Within DFT (r2SCAN), Cu2ReCl6 (C2/c) is found to have a bulk modulus of 13 GPa.
Within DFT (r2SCAN), CaSi2S5 (C2/m) is found to have a bulk modulus of 15 GPa.
Zr36Au17C17PS (Cm) was studied in DFT (r2SCAN), where its bulk modulus equals 154 GPa.
Ta4RhPt7 (C2) was studied in DFT (r2SCAN), where its bulk modulus equals 274 GPa.
Fe7Pd3 (P4/mmm) was studied in DFT (r2SCAN), where its bulk modulus equals 170 GPa.
Within DFT (r2SCAN), Mn3Fe3As2P (P-62m) is found to have a bulk modulus of 158 GPa.
PdSbO4 (P21/c) was studied in DFT (r2SCAN), where its bulk modulus equals 186 GPa.
Ba2TiTaO6 (Fm-3m) was studied in DFT (r2SCAN), where its bulk modulus equals 156 GPa.
YCr4C4 (P42/nmc) was studied in DFT (r2SCAN), where its bulk modulus equals 155 GPa.
Within DFT (r2SCAN), La2Pt6Si (P-3m1) is found to have a bulk modulus of 158 GPa.
La3MoO7 (P212121) was studied in r²SCAN+U, where its bulk modulus equals 118 GPa.
CmTi2O6 (C2/m) was studied in DFT (r2SCAN), where its bulk modulus equals 142 GPa.
Hf2Os4SnSi (P4/mmm) was studied in DFT (r2SCAN), where its bulk modulus equals 255 GPa.
Within DFT (r2SCAN), silicon dicarbide (Pna21) is found to have a bulk modulus of 252 GPa.
ZnMo2O4 (Pmma) was studied in r²SCAN+U, where its bulk modulus equals 172 GPa.
Fe4Ir3Al (P21/m) was studied in DFT (r2SCAN), where its bulk modulus equals 230 GPa.
TlBO3 (R-3c) was studied in r²SCAN+rVV10, where its bulk modulus equals 148 GPa.
In4AlN5 (Cm) was studied in DFT (r2SCAN), where its bulk modulus equals 152 GPa.
NaIn7Sb7 (P-3m1) was studied in r²SCAN+rVV10, where its bulk modulus equals 42 GPa.
Within r²SCAN+U+rVV10, CsMoReO7 (Cmc21) is found to have a bulk modulus of 40 GPa.
TmV31C31H (C2/m) was studied in DFT (r2SCAN), where its bulk modulus equals 292 GPa.
Within r²SCAN+rVV10, Y2Sn2Se5 (P-3m1) is found to have a bulk modulus of 37 GPa.
Within DFT (r2SCAN), MgInAlSiO6 (P21) is found to have a bulk modulus of 234 GPa.
Within DFT (r2SCAN), Lu3Ag2Zn2 (I4/mmm) is found to have a bulk modulus of 80 GPa.